Calculated properties

## Ti2SnCN2 in P3m1, #156, neutral Sn antisite on the Ti site (SnTi) (next to 6 N), 24-atom simulation cell
PBE results
density of states within about 0.4 eV of the Fermi energy: 0.290 states/eV per atom

## intermetallic IrRh2(11-20) surface in P-3m1, #164, 6.8 Å thick
PBE results
⟨dNN⟩: 2.612 Å
z_max − z_min of the slab's atomic positions: 5.233 Å
minimum atomic pair distance r_min: 2.564 Å

## CaCd2C3N6(010) surface in C2/m, #12, 10.7 Å thick
PBE0@PBE results
ionisation energy: 6.50 eV

## palladium telluride PdTe2 in Pa-3, #205, (111) face, 7.6 Å thick
PBEsol results
E_surf: 0.59 J/m2

## ZnIn2S4 in P63mc, Ga substituting for Zn, 1 in 6
r2SCAN+D3(BJ) results
theoretical width of the largest electronic gap close to EF: 0.357 eV
theoretical energy of the lowest unoccupied state relative to the highest occupied state: 0.000 eV
experiment: undoped ZnIn2S4 (hexagonal, P63mc): optical gap 2.44 eV (powder, hydrothermal flower-like particles about 1 um across, approximate value, UV-vis diffuse reflectance)

## AgCoNiAl3 in P3m1
PBE results
enthalpy of formation: -0.35 eV/atom

## TiGeSi2C2Sn2 in P3m1, #156
PBE results
remark: doubtful: the cell and its end members may not have kept one structure
mixing enthalpy with respect to P3m1 GeSiCSn and P3m1 TiSiCSn: 31.32 meV/atom

## AlBNP in P3m1, (11-20) surface, 11.1 Å film
PBEsol results
electron affinity (EA): 3.54 eV

## zirconium arsenide ZrAs2 in Pnma, #62
PBEsol results
density of states within about 0.4 eV of the Fermi energy: 0.191 states/eV per atom

## ordered InP0.5Sb0.5 in P3m1, #156
r2SCAN results
lattice constant a: 4.392 Å
length of lattice vector c: 7.259 Å
crystal density: 5.237 g/cc
⟨dNN⟩: 2.635 Å
minimum atomic pair distance r_min: 2.565 Å

## zirconium molybdenum telluride ZrMo3Te8 in Pm, #6
PBEsol results
remark: doubtful: it includes the strain energy of another functional's geometry
enthalpy of formation: -0.33 eV/atom

## indium gallium aluminum antimonide InGaAlSb3 in P1, #1, Sn substitutional on In (SnIn) (site 1 of 2), 1 out of 4
r2SCAN results
theoretical width of the largest electronic gap close to EF: 0.201 eV
theoretical energy of the lowest unoccupied state relative to the highest occupied state: 0.000 eV

## BaFe2PAs in I4mm
PET-OMat-S (machine-learned potential) results
elastic stiffness constant C44: 39.83 GPa
polycrystalline Poisson's ratio ν (Hill average): 0.264
polycrystalline P-wave velocity: 4.741 km/s
transverse acoustic velocity vT in polycrystalline form: 2.684 km/s
Debye characteristic temperature from elastic data: 331.9 K

## Nb, (110) film, about 12 Å thick, with Ta for the outermost Nb
PBE results
density of states within about 0.2 eV of the Fermi energy: 1.570 states/eV per atom

## ordered InSe0.5S0.5 in R3m, #160, freestanding sheet, 1 ML
HSE06@PBE results
theoretical band gap: 2.51 eV

## sodium bismuth fluoride NaBiF4 in R-3m, #166, (11-20) face, 4.0 Å thick
rSCAN results
remark: doubtful: it includes the strain energy of another functional's geometry
E_surf: 0.26 J/m2

## ordered CdAs0.5P1.5 in C2, #5, neutral vacant P site (VP) (next to 2 P), vs. pure elements, 24 atoms/cell
r2SCAN results
ΔEf: 2.22 eV

## Pb3C2Ge in P3m1, #156, B substitutional on C (BC) (site 2 of 2), 25% B substitution
PBEsol results
density of states within about 0.4 eV of the Fermi energy: 0.243 states/eV per atom

## MgZnNF(11-20) surface in P-6m2, #187, 5.3 Å thick
PW91 results
remark: doubtful: it includes the strain energy of another functional's geometry
E_surf: 0.73 J/m2

## tantalum tungsten sulfide TaWS4 in P-6m2, #187, neutral F interstitial (F_i), 24-atom simulation cell
PBE+D3(BJ) results
maximum host-atom displacement Δr_max: 0.646 Å

## intermetallic Ni2Ga3(0001) surface in P-3m1, #164, 9.8 Å thick
PBEsol results
density of states within about 0.2 eV of the Fermi energy: 0.360 states/eV per atom

## indium nitride InN, Cd substitutional on In (CdIn), 1 out of 18
SevenNet-0 (machine-learned potential) results
ΔE_sub: 1.36 eV

## intermetallic MgAg2 in Immm, #71
EAM (force field) results
remark: doubtful: it relaxed to a cell whose proportions differ from the given one's by over 8%
GH: 17.42 GPa
isotropic Young's modulus in the Voigt–Reuss–Hill (VRH) scheme: 48.45 GPa
polycrystalline Poisson's ratio ν (Hill average): 0.391
polycrystalline P-wave velocity: 3.687 km/s
transverse acoustic velocity vT in polycrystalline form: 1.562 km/s
Debye characteristic temperature from elastic data: 198.4 K

## KNiS2 in C2/c, (001) surface, 5.1 Å film
PBE results
work function Φ: 4.76 eV